Crystal & Case & Theory & Remark & Isotropic ¹¹⁹Sn hyperfine coupling constant A_iso [MHz] & A_dip(¹¹⁹Sn) (A∥ = A_iso + 2A_dip) [MHz] \\
\hline
tetragonal rutile SnO₂ & Ga replacing Sn complexed with Ga replacing Sn (Ga_{Sn}–Ga_{Sn}), charge -1, spin 1/2, about Cs symmetry, nucleus: Sn with 6 O at 2.05 to 2.09 Å, 3.76 Å from the atom with the most spin & PBEsol on HSE06 geometries & the isotropic part lacks core polarization & 26.6 & -0.31 \\